First-principles data

compound, functional, remark, harmonic Allen-Feldman heat conductivity at room temperature [W/mK], heat diffusivity at room temperature [mm²/s]
Hf23.1Si15.4O30.8N30.8 glass, r2SCAN+rVV10, a learned potential made the glass; this method failed its lab check; its conductivities tend to be low, 0.661, 0.294
Si26.4Mg7.2Y4.7Al4.3O25.3N32.1 glass, r2SCAN+rVV10, a learned potential made the glass; this method failed its lab check; its conductivities tend to be low, 1.09, 0.508
amorphous Si72Ti16Al12 oxide, r2SCAN+rVV10, a learned potential made the glass; this method failed its lab check; its conductivities tend to be low, 0.909, 0.504
"Si0.848C0.152:H glass (34 at.% H, 2.097 g/cc)", r2SCAN+rVV10, a learned potential made the glass; the alloy has partly unmixed; this method failed its lab check; its conductivities tend to be low, 0.574, 0.317